Computed values

* Na2SiSe3 (Cmc21, #36), -0.5% biaxial strain in the (001) plane: HSE maximum first-shell bond length around sodium 3.191 Å, out-of-plane strain normal to (001) 0.358 %
* sodium pyrosilicate (Na6Si2O7) (P2/c, #13), +1% biaxial strain in the (001) plane: r²SCAN maximum first-shell bond length around sodium 2.536 Å